Ti<sub>7</sub>Tl<sub>2</sub>Ga<sub>2</sub>B<sub>8</sub> (titanium thallium gallium boride) [Pm, No. 6] (treated as non-magnetic) was studied in r²SCAN, where its density equals 6.86 g/cm3, its atomization energy per atom equals 5.61 eV/atom and its density of states at the Fermi energy equals 0.287 per eV per atom.
An Ag interstitial in ordered In<sub>2</sub>Se<sub>1.5</sub>S<sub>1.5</sub> [I4<sub>1</sub>md, No. 109] was studied in r2SCAN+rVV10 (remark: may include the filling of a band), where its Ag–host binding energy for a single guest atom equals 0.06 eV.
NaLa<sub>4</sub>As<sub>2</sub>Te<sub>3</sub> [R-3m, No. 166] was studied in r²SCAN, where its density equals 5.68 g/cm3, its energy above the convex hull of competing phases equals 20 meV atom⁻¹, its atomization energy per atom equals 4.72 eV/atom and its density of states at the Fermi energy equals 0.29 per eV per atom.
Within r²SCAN, CoIr<sub>3</sub>Ga<sub>2</sub>Al<sub>2</sub> intermetallic [Pn-3m, No. 224] is found to have a density of 12.99 g/cm3, an energy above the convex hull of competing phases of 67 meV atom⁻¹, an atomization energy per atom of 5.51 eV/atom and a density of states at the Fermi energy of 0.20 per eV per atom.
Within HSE06, LaAlBr<sub>6</sub> (lanthanum aluminum bromide) [P-1, No. 2] is found to have a calculated bandgap energy of 5.02 eV.
Within r²SCAN, K<sub>12</sub>BaY<sub>13</sub>SbS<sub>25</sub> [P1, No. 1] is found to have a formation enthalpy of -2.15 eV/atom.
Within r2SCAN+rVV10, a neutral Zn vacancy in Bi6Zn2Te4Se2S5 [P-3m1] is found to have a total magnetic moment difference (cell with one vacancy minus perfect cell) of 0.00 μ_B.
Within r²SCAN, D023 MnPd<sub>3</sub> [I4/mmm, No. 139] is found to have a formation enthalpy of -0.36 eV/atom.
orthorhombic GeS [Pnma] was studied in r2SCAN+D4, where its shear modulus μ equals 25 GPa and its elastic modulus equals 58 GPa.
A (10-10)-oriented surface of Ta<sub>3</sub>C<sub>2</sub>N [P6<sub>3</sub>/mmc, No. 194] was studied in r²SCAN, where its surface energy γ equals 2.58 J/m2.
Within r2SCAN+rVV10, La5ON4 [I4/m] is found to have a formation enthalpy of -1.96 eV/atom.
RaAl<sub>3</sub> intermetallic [Cmcm, No. 63] (treated as non-magnetic) was studied in r²SCAN, where its atomic volume equals 27.7 Å³ per atom.
Within r²SCAN, ordered Cd<sub>0.5</sub>Zn<sub>0.5</sub>GeAs<sub>2</sub> [I-4, No. 82] is found to have a formation enthalpy of -0.18 eV/atom.
Co<sub>8</sub>Ir<sub>15</sub>Zn<sub>9</sub> intermetallic [P-6m2, No. 187] was studied in r²SCAN, where its shear modulus μ equals 117 GPa and its elastic modulus equals 304 GPa.
Ho<sub>3</sub>Ga<sub>5</sub> intermetallic [Cmcm, No. 63] was studied in r2SCANh, where its density equals 8.52 g/cm3 and its energy above the convex hull of competing phases equals 29 meV atom⁻¹.
Within LDA, Nb<sub>5</sub>MoC<sub>6</sub> (niobium molybdenum carbide) [Cmcm, No. 63] is found to have an atomic volume of 10.7 Å³ per atom.
Within r²SCAN, Nd<sub>4</sub>Sm<sub>2</sub>O<sub>9</sub> (neodymium samarium oxide) [C2/m, No. 12] is found to have a shear modulus μ of 57 GPa and an elastic modulus of 150 GPa.
Cs<sub>2</sub>BaSiO<sub>4</sub> [P2<sub>1</sub>3, No. 198] was studied in HSE06, where its calculated bandgap energy equals 5.56 eV.
Within r2SCANh, W<sub>4</sub>PoTe<sub>11</sub>O<sub>48</sub> [P-1, No. 2] is found to have a calculated bandgap energy of 2.57 eV.
LiAgZnGeO<sub>4</sub> [Pc, No. 7] was studied in the study of doping limits (r2SCAN, against HSE06's band edges), where its p-type pinning level E<sub>pin</sub> − E<sub>VBM</sub> equals 0.91 eV, its n-type Fermi-level limit below E<sub>C</sub> equals 0.75 eV and its doping limit (lesser of n-type and p-type) equals 0.75 eV.
NiIn<sub>5</sub>Nb<sub>6</sub>O<sub>24</sub> (nickel indium niobium oxide) [P-1, No. 2] was studied in r²SCAN, where its atomic volume equals 11.9 Å³ per atom.
CrOF [Pmmn] was studied in r2SCAN+U+rVV10, where its shear modulus μ equals 62 GPa and its elastic modulus equals 149 GPa.
A (10-1)-oriented surface of Ca<sub>3</sub>ScAlSiS<sub>8</sub> [P2<sub>1</sub>/c, No. 14] was studied in r²SCAN (remark: perhaps lowered by a distortion), where its surface energy γ equals 0.50 J/m2.
Within r²SCAN, Al<sub>4</sub>Ge<sub>3</sub>O<sub>12</sub> [P2<sub>1</sub>2<sub>1</sub>2, No. 18] is found to have an energy separation to the next band at the valence band maximum of 0.00 eV, a smallest separation ΔE<sub>min</sub> to the next band for near-edge hole states of 0.00 eV and an abs(E<sub>v</sub>↑ − E<sub>v</sub>↓) of 0.00 eV.